{"formula": "Re₂Fe₂TiSc", "sg": "Imm2, orthorhombic", "xc": "SOGGA", "remark": "doubtful: the cell and its end members may not have kept one structure", "ScTiFe₄–ScTiRe₄ mixing energy (F4̄3m endmembers as reference) [meV atom⁻¹]": 28.89}